## orthorhombic Ge1 Hf5 Sn2 Zr1 (space group Amm2, #38), uniaxial strain ε = -1.2% along [010]
r²SCAN results
density of electronic states g(E) within roughly 0.2 eV on either side of the Fermi level: 0.342 states/eV per atom
strain energy per atom: 1.702 meV/atom
stress along the uniaxial loading direction (positive for tension): -2.101 GPa

## Mo5Al2C3 (space group R-3m)
PBEsol results
density of electronic states g(E) within roughly 0.2 eV on either side of the Fermi level: 0.662 states/eV per atom

## Sc2Pd3ZnSi4 (space group P-4m2), on the lattice of Y2Pd3ZnSi4
PBEsol results
density of electronic states g(E) within roughly 0.2 eV on either side of the Fermi level: 0.347 states/eV per atom

## trigonal C1 Ge2 Sn1 (space group P3m1, #156)
r²SCAN results
density of electronic states g(E) within roughly 0.2 eV on either side of the Fermi level: 0.301 states/eV per atom

## alpha-ThSi2-type LaSi2 (space group I41/amd, #141)
LAK results
density of electronic states g(E) within roughly 0.2 eV on either side of the Fermi level: 0.411 states/eV per atom

## tetragonal Ba1 Mg2 Si2 Sr1 (space group P4mm, #99), uniaxial strain ε = -2.4% along [100]
SCAN results
density of electronic states g(E) within roughly 0.2 eV on either side of the Fermi level: 0.068 states/eV per atom

## tetragonal Mo1 Nb3 Ru2 (space group P4/mmm, #123), uniaxial strain ε = +0.75% along [001]
WC results
remark: doubtful: the k-mesh, or the interpolation on it, may be too coarse
density of electronic states g(E) within roughly 0.2 eV on either side of the Fermi level: 0.798 states/eV per atom

## tetragonal Hf1 N2 Ti3 (space group P4mm, #99)
HSE06 results
density of electronic states g(E) within roughly 0.2 eV on either side of the Fermi level: 0.336 states/eV per atom

## tetragonal Ga1 Pt6 W1 (space group P4/mmm, #123)
mBEEF results
density of electronic states g(E) within roughly 0.2 eV on either side of the Fermi level: 0.677 states/eV per atom

## Sc5P4Se (space group Immm), on the lattice of Sc5As4Se
MS0 results
density of electronic states g(E) within roughly 0.2 eV on either side of the Fermi level: 0.198 states/eV per atom

## cubic Cu3 Te4 Zn1 (space group P-43m, #215)
HSE06 results
density of electronic states g(E) within roughly 0.2 eV on either side of the Fermi level: 0.378 states/eV per atom

## rhombohedral Ni1 Te2 (space group R-3m, #166)
LDA results
density of electronic states g(E) within roughly 0.2 eV on either side of the Fermi level: 0.636 states/eV per atom
mean Fermi speed: 4.698 10⁵ m/s

## rhombohedral Co2 Cu1 Hf4 (space group R-3m, #166)
HSE06 results
density of electronic states g(E) within roughly 0.2 eV on either side of the Fermi level: 0.535 states/eV per atom

## rhombohedral Ba1 F6 Ir1 (space group R-3m, #166), uniaxial strain ε = -1.5% along [11-20]
PBEsol results
density of electronic states g(E) within roughly 0.2 eV on either side of the Fermi level: 0.931 states/eV per atom
DOS spin polarization near E_F: -97.89 %
largest local spin magnetic moment μ_spin: 0.687 Bohr magnetons
strain energy per atom: 0.933 meV/atom
stress along the uniaxial loading direction (positive for tension): -0.838 GPa

## orthorhombic Cu1 O5 Zn4 (space group Immm, #71)
AM05 results
density of electronic states g(E) within roughly 0.2 eV on either side of the Fermi level: 0.306 states/eV per atom
DOS spin polarization near E_F: -38.08 %
largest local spin magnetic moment μ_spin: 0.363 Bohr magnetons

## tetragonal Cu3 Ti2 (space group I4/mmm, #139), applied [001]–[100] shear of +2.25%
LDA results
density of electronic states g(E) within roughly 0.2 eV on either side of the Fermi level: 1.061 states/eV per atom
largest local spin magnetic moment μ_spin: 0.000 Bohr magnetons

## monoclinic Al1 Ir6 Y2 (space group C2/m, #12), with the lattice vectors of Y2Pt6Al
SG4 results
density of electronic states g(E) within roughly 0.2 eV on either side of the Fermi level: 0.739 states/eV per atom

## trigonal C4 Hf1 Ti5 (space group P3m1, #156)
HSE06 results
density of electronic states g(E) within roughly 0.2 eV on either side of the Fermi level: 0.214 states/eV per atom

## rhombohedral Cd4 S5 Sn1 (space group R-3m, #166)
LDA results
density of electronic states g(E) within roughly 0.2 eV on either side of the Fermi level: 0.093 states/eV per atom

## tetragonal Nb1 O2 (space group I41/amd, #141), +3% (001) biaxial strain, out-of-plane dimension fixed
LAK results
density of electronic states g(E) within roughly 0.2 eV on either side of the Fermi level: 0.312 states/eV per atom

## cubic N1 V4 (space group Pm-3m, #221), -1% equibiaxial strain in (110)
PBEsol results
density of electronic states g(E) within roughly 0.2 eV on either side of the Fermi level: 1.196 states/eV per atom
strain energy per atom: 0.257 meV/atom
⟨σ_∥⟩ (tension positive): -0.650 GPa

## cubic Ba2 O6 Ta1 Ti1 (space group Fm-3m, #225)
r2SCAN-L results
density of electronic states g(E) within roughly 0.2 eV on either side of the Fermi level: 0.238 states/eV per atom

## rhombohedral Cu1 Ir3 Pt1 (space group R3m, #160), at 2.5 gigapascals
vdW-DF-cx results
density of electronic states g(E) within roughly 0.2 eV on either side of the Fermi level: 1.131 states/eV per atom

## monoclinic Au1 Cu1 Pd4 Sn4 (space group Pm, #6), uniaxial strain ε = +3.6% along [010]
MS-B86bl results
density of electronic states g(E) within roughly 0.2 eV on either side of the Fermi level: 0.350 states/eV per atom

## hexagonal Al1 Sc5 (space group P-62m, #189)
revTPSS results
density of electronic states g(E) within roughly 0.2 eV on either side of the Fermi level: 1.675 states/eV per atom

## SbGaSe2Te (space group R3m), at 8 GPa
LDA results
remark: doubtful: the average over energy may be far from the value at the Fermi level itself, and can even change the other way
density of electronic states g(E) within roughly 0.2 eV on either side of the Fermi level: 0.275 states/eV per atom

## monoclinic Ag1 Cu3 (space group C2/m, #12), +1.2% equibiaxial strain in (001)
LDA results
density of electronic states g(E) within roughly 0.2 eV on either side of the Fermi level: 0.308 states/eV per atom
mean Fermi speed: 9.920 10⁵ m/s
strain energy per atom: 1.075 meV/atom
⟨σ_∥⟩ (tension positive): 0.932 GPa

## hexagonal Sc1 Zr8 (space group P6/mmm, #191)
r²SCAN results
density of electronic states g(E) within roughly 0.2 eV on either side of the Fermi level: 0.590 states/eV per atom

## zeta′-Au5Sn, -1.5% equibiaxial strain in (11-20)
OFR2 results
density of electronic states g(E) within roughly 0.2 eV on either side of the Fermi level: 0.289 states/eV per atom

## orthorhombic Cr2 O5 Sr2 (space group Pmmm, #47), in the ferromagnetic phase
PBEsol+U+SOC results
remark: doubtful
density of electronic states g(E) within roughly 0.2 eV on either side of the Fermi level: 0.325 states/eV per atom
largest local spin magnetic moment μ_spin: 3.014 Bohr magnetons

## Sr2WTiO6 (space group C2/m)
r²SCAN results
density of electronic states g(E) within roughly 0.2 eV on either side of the Fermi level: 0.283 states/eV per atom

## rhombohedral C5 Hf2 Nb2 W1 (space group R3m, #160), +1.6% equibiaxial strain in (0001)
r²SCAN results
density of electronic states g(E) within roughly 0.2 eV on either side of the Fermi level: 0.262 states/eV per atom
strain energy per atom: 11.01 meV/atom
⟨σ_∥⟩ (tension positive): 9.270 GPa